First-principles data

(2×1)-reconstructed Ge(100) carrying one H on every dimer atom, etch step I(g) → I (on its neighbour Ge), with the surface's Ge-Ge (the named bond) parted, and Ge-H formed (the first reaction of I• near the Ge-Ge dimer bond of (*Ge)2(*GeH)GeI), 1.28 nm² surface cell by r2SCAN+rVV10 (remark: this method missed its lab check on barriers; a barrierless path may exist; another bond may react more easily; semilocal DFT tends to lower or remove radicals' barriers) => activation barrier (from the adsorbed state) 0.11 eV